Calculated properties

Formula, Case, Method, Remark, Result
gaseous AsF2Br, name: bromodifluoroarsine, G0W0@ωB97X-D3(BJ)//ωB97X-D3(BJ), -, "binding energy of occupied level 1 counted down from the HOMO, degenerate levels counted once 11.3 eV; binding energy of occupied level 2 counted down from the HOMO, degenerate levels counted once 11.5 eV; binding energy of occupied level 3 counted down from the HOMO, degenerate levels counted once 11.9 eV; binding energy of occupied level 4 counted down from the HOMO, degenerate levels counted once 14.7 eV; binding energy of occupied level 5 counted down from the HOMO, degenerate levels counted once 15.2 eV; binding energy of occupied level 6 counted down from the HOMO, degenerate levels counted once 15.6 eV"
gaseous MeNO2, name: nitromethane, G0W0@ωB97X-D3(BJ)//ωB97X-D3(BJ), -, "binding energy of occupied level 1 counted down from the HOMO, degenerate levels counted once 11.8 eV; binding energy of occupied level 2 counted down from the HOMO, degenerate levels counted once 12.0 eV; binding energy of occupied level 3 counted down from the HOMO, degenerate levels counted once 15.5 eV; binding energy of occupied level 4 counted down from the HOMO, degenerate levels counted once 16.2 eV; binding energy of occupied level 5 counted down from the HOMO, degenerate levels counted once 18.0 eV; binding energy of occupied level 6 counted down from the HOMO, degenerate levels counted once 18.5 eV"
gaseous YCl3(thf), name: trichloro(tetrahydrofuran)yttrium, G0W0@ωB97X-D3(BJ)//ωB97X-D3(BJ), not checked against measurements, "binding energy of occupied level 1 counted down from the HOMO, degenerate levels counted once 11.0 eV; binding energy of occupied level 2 counted down from the HOMO, degenerate levels counted once 11.2 eV; binding energy of occupied level 3 counted down from the HOMO, degenerate levels counted once 11.7 eV; binding energy of occupied level 4 counted down from the HOMO, degenerate levels counted once 12.1 eV; binding energy of occupied level 5 counted down from the HOMO, degenerate levels counted once 12.2 eV; binding energy of occupied level 6 counted down from the HOMO, degenerate levels counted once 13.6 eV"
gaseous Mo(allyl)3, name: tris(allyl)molybdenum, G0W0@ωB97X-D3(BJ)//ωB97X-D3(BJ), not checked against measurements, "binding energy of occupied level 1 counted down from the HOMO, degenerate levels counted once 6.8 eV; binding energy of occupied level 2 counted down from the HOMO, degenerate levels counted once 7.1 eV; binding energy of occupied level 3 counted down from the HOMO, degenerate levels counted once 7.2 eV; binding energy of occupied level 4 counted down from the HOMO, degenerate levels counted once 8.0 eV; binding energy of occupied level 5 counted down from the HOMO, degenerate levels counted once 8.6 eV; binding energy of occupied level 6 counted down from the HOMO, degenerate levels counted once 8.8 eV"
gaseous RuH(CO)2, name: dicarbonylhydridoruthenium, G0W0@ωB97X-D3(BJ)//ωB97X-D3(BJ), not checked against measurements, "binding energy of occupied level 1 counted down from the HOMO, degenerate levels counted once 8.0 eV; binding energy of occupied level 2 counted down from the HOMO, degenerate levels counted once 8.5 eV; binding energy of occupied level 3 counted down from the HOMO, degenerate levels counted once 8.5 eV; binding energy of occupied level 4 counted down from the HOMO, degenerate levels counted once 8.7 eV; binding energy of occupied level 5 counted down from the HOMO, degenerate levels counted once 9.1 eV; binding energy of occupied level 6 counted down from the HOMO, degenerate levels counted once 11.4 eV"
gaseous SiH(vinyl), name: hydrido(vinyl)silicon, G0W0@ωB97X-D3(BJ)//ωB97X-D3(BJ), -, "binding energy of occupied level 1 counted down from the HOMO, degenerate levels counted once 8.8 eV; binding energy of occupied level 2 counted down from the HOMO, degenerate levels counted once 10.9 eV; binding energy of occupied level 3 counted down from the HOMO, degenerate levels counted once 11.4 eV; binding energy of occupied level 4 counted down from the HOMO, degenerate levels counted once 14.1 eV; binding energy of occupied level 5 counted down from the HOMO, degenerate levels counted once 15.7 eV; binding energy of occupied level 6 counted down from the HOMO, degenerate levels counted once 16.9 eV"
gaseous PH2(NHMe), name: (methylamino)phosphine, G0W0@ωB97X-D3(BJ)//ωB97X-D3(BJ), -, "binding energy of occupied level 1 counted down from the HOMO, degenerate levels counted once 9.6 eV; binding energy of occupied level 2 counted down from the HOMO, degenerate levels counted once 9.8 eV; binding energy of occupied level 3 counted down from the HOMO, degenerate levels counted once 13.3 eV; binding energy of occupied level 4 counted down from the HOMO, degenerate levels counted once 13.6 eV; binding energy of occupied level 5 counted down from the HOMO, degenerate levels counted once 15.1 eV; binding energy of occupied level 6 counted down from the HOMO, degenerate levels counted once 15.4 eV"
gaseous WOCl4, name: tetrachlorooxotungsten, G0W0@ωB97X-D3(BJ)//ωB97X-D3(BJ), not checked against measurements, "binding energy of occupied level 1 counted down from the HOMO, degenerate levels counted once 11.2 eV; binding energy of occupied level 2 counted down from the HOMO, degenerate levels counted once 11.9 eV; binding energy of occupied level 3 counted down from the HOMO, degenerate levels counted once 12.3 eV; binding energy of occupied level 4 counted down from the HOMO, degenerate levels counted once 13.1 eV; binding energy of occupied level 5 counted down from the HOMO, degenerate levels counted once 13.6 eV; binding energy of occupied level 6 counted down from the HOMO, degenerate levels counted once 14.5 eV"
gaseous N2, name: nitrogen, G0W0@ωB97X-D3(BJ)//ωB97X-D3(BJ), -, "binding energy of occupied level 1 counted down from the HOMO, degenerate levels counted once 15.8 eV; binding energy of occupied level 2 counted down from the HOMO, degenerate levels counted once 16.9 eV; binding energy of occupied level 3 counted down from the HOMO, degenerate levels counted once 19.1 eV"
gaseous Mo(CO)(PMe3), name: carbonyl(trimethylphosphine)molybdenum, G0W0@ωB97X-D3(BJ)//ωB97X-D3(BJ), not checked against measurements, "binding energy of occupied level 1 counted down from the HOMO, degenerate levels counted once 5.9 eV; binding energy of occupied level 2 counted down from the HOMO, degenerate levels counted once 6.3 eV; binding energy of occupied level 3 counted down from the HOMO, degenerate levels counted once 6.3 eV; binding energy of occupied level 4 counted down from the HOMO, degenerate levels counted once 6.6 eV; binding energy of occupied level 5 counted down from the HOMO, degenerate levels counted once 6.7 eV; binding energy of occupied level 6 counted down from the HOMO, degenerate levels counted once 6.9 eV"
gaseous Mo(CO)4(py), name: tetracarbonyl(pyridine)molybdenum, G0W0@ωB97X-D3(BJ)//ωB97X-D3(BJ), not checked against measurements, "binding energy of occupied level 1 counted down from the HOMO, degenerate levels counted once 7.2 eV; binding energy of occupied level 2 counted down from the HOMO, degenerate levels counted once 7.5 eV; binding energy of occupied level 3 counted down from the HOMO, degenerate levels counted once 10.7 eV; binding energy of occupied level 4 counted down from the HOMO, degenerate levels counted once 11.6 eV; binding energy of occupied level 5 counted down from the HOMO, degenerate levels counted once 11.8 eV; binding energy of occupied level 6 counted down from the HOMO, degenerate levels counted once 12.9 eV"
gaseous BH2(SiH3), name: (silyl)borane, G0W0@ωB97X-D3(BJ)//ωB97X-D3(BJ), -, "binding energy of occupied level 1 counted down from the HOMO, degenerate levels counted once 11.1 eV; binding energy of occupied level 2 counted down from the HOMO, degenerate levels counted once 12.3 eV; binding energy of occupied level 3 counted down from the HOMO, degenerate levels counted once 12.7 eV; binding energy of occupied level 4 counted down from the HOMO, degenerate levels counted once 13.5 eV; binding energy of occupied level 5 counted down from the HOMO, degenerate levels counted once 16.8 eV; binding energy of occupied level 6 counted down from the HOMO, degenerate levels counted once 18.7 eV"
gaseous InCl(NMe2), name: chloro(dimethylamido)indium, G0W0@ωB97X-D3(BJ)//ωB97X-D3(BJ), not checked against measurements, "binding energy of occupied level 1 counted down from the HOMO, degenerate levels counted once 8.5 eV; binding energy of occupied level 2 counted down from the HOMO, degenerate levels counted once 10.1 eV; binding energy of occupied level 3 counted down from the HOMO, degenerate levels counted once 10.7 eV; binding energy of occupied level 4 counted down from the HOMO, degenerate levels counted once 10.8 eV; binding energy of occupied level 5 counted down from the HOMO, degenerate levels counted once 11.2 eV; binding energy of occupied level 6 counted down from the HOMO, degenerate levels counted once 12.7 eV"
gaseous WCp(CO), name: carbonyl(cyclopentadienyl)tungsten, G0W0@ωB97X-D3(BJ)//ωB97X-D3(BJ), not checked against measurements; a ground state's spin is unsure, "binding energy of occupied level 1 counted down from the HOMO, degenerate levels counted once 7.1 eV; binding energy of occupied level 2 counted down from the HOMO, degenerate levels counted once 8.0 eV; binding energy of occupied level 3 counted down from the HOMO, degenerate levels counted once 8.2 eV; binding energy of occupied level 4 counted down from the HOMO, degenerate levels counted once 9.8 eV; binding energy of occupied level 5 counted down from the HOMO, degenerate levels counted once 10.5 eV; binding energy of occupied level 6 counted down from the HOMO, degenerate levels counted once 13.1 eV"
gaseous WCl5(SMe), name: pentachloro(methanethiolato)tungsten, G0W0@ωB97X-D3(BJ)//ωB97X-D3(BJ), not checked against measurements, "binding energy of occupied level 1 counted down from the HOMO, degenerate levels counted once 9.8 eV; binding energy of occupied level 2 counted down from the HOMO, degenerate levels counted once 10.6 eV; binding energy of occupied level 3 counted down from the HOMO, degenerate levels counted once 10.9 eV; binding energy of occupied level 4 counted down from the HOMO, degenerate levels counted once 11.2 eV; binding energy of occupied level 5 counted down from the HOMO, degenerate levels counted once 11.6 eV; binding energy of occupied level 6 counted down from the HOMO, degenerate levels counted once 11.9 eV"
gaseous POI, name: iodooxophosphorus, G0W0@ωB97X-D3(BJ)//ωB97X-D3(BJ), -, "binding energy of occupied level 1 counted down from the HOMO, degenerate levels counted once 10.2 eV; binding energy of occupied level 2 counted down from the HOMO, degenerate levels counted once 10.3 eV; binding energy of occupied level 3 counted down from the HOMO, degenerate levels counted once 10.5 eV; binding energy of occupied level 4 counted down from the HOMO, degenerate levels counted once 14.0 eV; binding energy of occupied level 5 counted down from the HOMO, degenerate levels counted once 14.5 eV; binding energy of occupied level 6 counted down from the HOMO, degenerate levels counted once 18.1 eV"